| Compound | Space group | Method | Result | experiment |
|---|---|---|---|---|
| CsIr4Ga2Al2 | P4/nmm | r2SCAN+rVV10 | volume 18.0 Å³/atom | - |
| BiSb3O6 | P-1 | HSE06 hybrid DFT | calculated band gap 3.19 eV | - |
| KTlBa5Nb8O26 | C2/m, monoclinic | r2SCAN meta-GGA | calculated band gap 1.50 eV | - |
| KTh2(PO4)3 | R-3c | r2SCAN meta-GGA | density 4.13 g/cm³; energy above competing phases 53 meV/atom; cohesive energy 6.25 eV/atom | KTh2(PO4)3 (monoclinic, Cc): density = 5.451 g/cm³ (X-ray diffraction) |